compound	symmetry	functional	remark	formation energy [eV atom⁻¹]
ZrWN₂	#166	PET-OMAD-S (machine-learned potential)	-	-1.00
Sr₂Zr₂Ni₃O₈	#139	PBEsol	-	-1.99
CsK₂Fe₂O₄	#63	PBE+U	-	-1.57
MgCd2Se3	P63mc	PBEsol	doubtful: it includes the strain energy of another functional's geometry	-0.75
MnZnSeTe	#156	PET-OMat-S (machine-learned potential)	not the ground state	-0.25
ordered GeS₀.₆Se₁.₄	#8	rev-vdW-DF2	-	-0.19
In2AlN3	C2/m	r2SCAN+SOC	doubtful: it includes the strain energy of another functional's geometry	-0.24
Ga₂PI	#160	rSCAN	doubtful: it includes the strain energy of another functional's geometry	-0.22